Computed values

Formula & Space group & Method & Result \\
\hline
Ta6CoAl2 & P-62m & r2SCAN & magnitude of the Al quadrupole coupling constant 7.63 MHz; highest zero-field quadrupole resonance frequency of the Al nuclei 2.29 MHz \\
tetragonal SnPtMg2Sr & I4mm & r2SCAN & magnitude of the Mg quadrupole coupling constant 5.63 MHz; highest zero-field quadrupole resonance frequency of the Mg nuclei 1.69 MHz; principal EFG component V_zz at the Sn site 6.08 ×10²¹ V/m²; EFG asymmetry parameter η at the Sn site 0.00 \\